Simulation summary

crystal & space group & case & theory & remark & result \\
\hline
amorphous hydrogenated silicon with 10 at.% hydrogen content (simulated as H$_{12}$Si$_{108}$) & - & reaction Si-Si + HCl → Si-Cl + H-Si of one molecule with one Si-Si bond, at one 2.37 Å bond picked as typical, with the attacked Si bonded to 4 Si, and the leaving Si to 4 Si at angles of 90°, 96° and 116° to the bond, in the product & r2SCAN+rVV10 & a learned potential made the glass; the molecule splits at another bond first & atoms-in-molecules (AIM) charge on the Si undergoing attack 0.31 e; net Bader charge on the departing Si 0.71 e; partial charge (Bader) on the molecule's Cl -0.81 e; transferred-H Bader charge -0.66 e \\
first intermediate in the aqueous cleavage of the Ge-O bond of GeF3-OSi(OH)3 (a cluster model of a silicate of Ge) by HF with H3O⁺ & - & 3 further explicit waters, etchant at 1 mol/L, its parts already together, associative path; at this point: adduct & ωB97M-V/SMD//B3LYP-D4 & - & Ge-O Wiberg bond order (bond to the leaving group) 0.70; IAO atomic charge at the Ge centre 1.93 e; IAO charge on the leaving O -0.98 e \\
SiH$_3$SiHSiH$_3$ on Ni/Si-terminated NiSi(111) + 1.9 dmap/nm² precoverage & - & 1.54 nm² cell, dmap: 1-dimethylamino-2-propoxide & RPBE//rev-vdW-DF2 & the same calculation in rev-vdW-DF2 missed its lab check on clean surfaces; the layer has a lower arrangement that the search missed; the clean surface's cell may differ in width & weakening of adsorption relative to the clean surface (positive if weaker) 0.52 eV \\
cyclo[C(CH$_3$)(SiI)CHCHCHCH]* splitting into (MeCp)* and SiI* on ScSi(010) (Sc/Si termination, axes c < a < b) & - & - & harmonic transition-state theory on r2SCAN+rVV10//rev-vdW-DF2 & the same calculation in rev-vdW-DF2 missed its lab check on barriers; the path may rise further; the barrier may be far too high, as the path may not begin at the reactant's lowest pose; only an estimate, as no saddle converged; further bonds break past the saddle & log10 of the forward rate constant in s⁻¹ at 200 °C 3.1; log10 of the forward rate constant in s⁻¹ at 300 °C 4.8; log10 of the forward rate constant in s⁻¹ at 400 °C 6.1; log10 of the reverse rate constant in s⁻¹ at 300 °C, per site at unit coverages -23.5 \\
CH$_3$CH$_2$O* on Mo(110) at an acac precoverage of 2.3 nm⁻² & - & 1.75 nm² cell, acac: acetylacetonate & r2SCAN+rVV10//rev-vdW-DF2 & the same calculation in rev-vdW-DF2 missed its lab check on clean surfaces; the layer has a lower arrangement that the search missed; the clean surface's cell may differ in width & weakening of adsorption relative to the clean surface (positive if weaker) 0.12 eV \\
SiO2 on Si(001) (model 2) & - & O atom (bonded to 2 Si at 1.62 Å with an angle of 124°; 3.3 Å from the defect's centre; 5.0 Å into the amorphous SiO2 from the other interface) at an O vacancy (charge 0; 5.2 Å into the amorphous SiO2 from the interface) in a stack & PBEsol ΔSCF on HSE06 geometries & atoms' shifts narrowly missed their lab check; one small model of the interface & O 1s core-electron binding energy shift (ΔCEBE), zeroed at the interior average of the amorphous SiO$_2$ film without the defect 0.00 eV; O 1s initial-state shift with respect to the average binding energy in the interior of the amorphous SiO$_2$ without the defect 0.02 eV; O 1s final-state shift, referenced to the mean peak position in the interior of the pristine amorphous SiO$_2$ -0.02 eV \\
HfO2 & Pca21 & La on Hf's site next to Si on Hf's site, charge 0, spin 1/2, about C1 symmetry, nucleus: Si with 4 O at 1.66 to 1.70 Å, part of the defect, 3.01 Å from the atom with the most spin & PBEsol on HSE06 geometries & a lower, rearranged state exists; the electron may be partly the host's own; the isotropic part lacks core polarization & ²⁹Si isotropic hf coupling (A$_{xx}$ + A$_{yy}$ + A$_{zz}$)/3 11.4 MHz; axial component b of the ²⁹Si hyperfine tensor (A∥ = a + 2b) -0.45 MHz \\
reaction Ir(EtCp)(chd)* + H* → Ir(chd)* + EtCpH* on Ir(211) & - & EtCpH: 1-ethylcyclopentadiene, chd: 1,3-cyclohexadiene & harmonic transition-state theory on r2SCAN+rVV10//rev-vdW-DF2 & the same calculation in rev-vdW-DF2 missed its lab check on barriers; close to its periodic image, so may depend on the cell's size; a lower path, on which other bonds change too, may exist; a much lower path may exist; only an estimate, as no saddle converged & log10 of the reverse rate constant in s⁻¹ at 300 °C, per site at unit coverages -15.2 \\
amorphous oxide with a metal composition of In:Ga:Zn = 1:3:6 & - & O atom (bonded to 1 In, 1 Ga and 1 Zn; 3.75 Å from the defect) at interstitial H (charge -1; as a hydroxyl; nearest metals Zn at 2.5 Å, Zn at 2.6 Å, In at 2.7 Å, In at 2.8 Å and In at 3.1 Å) & r2SCAN & not checked against measurements; a learned potential made the glass; metals trap two of the electrons, and in HSE06 such forms are almost never as stable as charge +1; without the cell's charged background, about 0.2 eV higher per unit of positive charge; with the core hole its sign may differ & O 1s binding energy shift in the initial-state approximation, relative to the O mean in the pristine film 0.07 eV; defect-induced initial-state shift in the O 1s binding energy of the same atom 0.45 eV \\
Cu & Fm-3m & randomly placed Mg atoms on Cu sites, 5.8 per 100 lattice sites & PBEsol & - & g(E$_F$), electronic density of states per atom at the Fermi level 0.29 states/(eV atom) \\
the reaction TiI4* → TiI3* + I* on Si-terminated C54-TiSi2(111) precovered with 8.8 CH3 per nm² & - & 1.36 nm² cell & rev-vdW-DF2 & this method missed its lab check on clean surfaces' barriers; the surface itself rearranges; the layer rearranges into a higher form than its reference, and a lower one may exist; may include a further rebuilding of the surface & E$_{TS}$ − E$_{IS}$, with the adsorbed reactant as initial state 1.40 eV; saddle-point energy with respect to the gaseous reactant 0.78 eV \\
quartz (silicon(IV) oxide) & P3$_2$21 & S–vacancy defect pair (S$_{\mathrm{O}}$–Vac$_{\mathrm{O}}$), charge +1, spin 1/2, about C1 symmetry, nucleus: O with 2 Si at 1.61 Å, 4.64 Å from the atom with the most spin & DD-PBE0 on HSE06 geometries & this charge is never the stable one & ¹⁷O A$_{iso}$ -12.4 MHz; axial component of the ¹⁷O hyperfine tensor, (A∥ − A$_{iso}$)/2 -1.21 MHz; eQV_zz/h at the ¹⁷O nucleus -5.49 MHz; atomic spin population (Voronoi partitioning) 0.009 electrons \\
amorphous oxide with a metal composition of In:Ga:Zn = 3:2:1 & - & O atom (bonded to 1 In, 1 Ga and 2 Zn; 3.35 Å from the defect) at interstitial H (charge -1; as H on metal; nearest metals Zn at 1.7 Å, In at 2.0 Å, Ga at 3.0 Å, In at 3.3 Å and Zn at 3.4 Å) & r2SCAN & not checked against measurements; a learned potential made the glass; usually not the lowest form at this charge; includes a lasting rearrangement of the glass; without the cell's charged background, about 0.2 eV higher per unit of positive charge; with the core hole its sign may differ & O 1s binding energy shift in the initial-state approximation, relative to the O mean in the pristine film -0.01 eV; defect-induced initial-state shift in the O 1s binding energy of the same atom 0.07 eV \\
amorphous ternary oxide containing indium and zinc in a mole ratio of 1 to 1 & - & In atom (bonded to 4 O; to 5 O without the defect; 2.54 Å from the defect) at an O vacancy (charge +2; the missing O was bonded to 1 In and 2 Zn; nearest metals Zn at 2.1 Å, Zn at 2.1 Å, In at 2.5 Å, In at 3.4 Å and Zn at 3.5 Å) & LAK on r2SCAN geometries & such values missed their lab check, which had only other elements; a learned potential made the glass & ¹¹⁵In NQCC (C_Q) 247 MHz \\
otherwise clean Ge(001)-2×1 & - & reaction Br* + H* → HBr(g) (recombinative desorption) at facing atoms of two dimer rows (Ge-Br and Sn-H), 2.56 nm² cell & HSE06-D3(BJ)//r2SCAN+rVV10 & not checked against measurements & overall reaction energy, products separated 1.42 eV; reaction energy with products still adsorbed 0.94 eV; E$_{des}$ of the gaseous product 0.49 eV \\
hydroxylated monoclinic ZrO2(-111), with 4.5 bridging OH per nm² & - & F atom (bonded to N; one of 3 alike) of intact adsorbed NF3, coverage 0.75 per nm² & PBEsol ΔSCF on r2SCAN+rVV10 geometries & its lab check passed, but had no case like this; at best metastable, as a reacted form is lower; less sure, as electrons probably drifted into a level that the hole pulls down & F 1s core-level binding energy (CLBE, from the surface's pre-adsorption vacuum level, aligned to one measured peak) 693.22 eV \\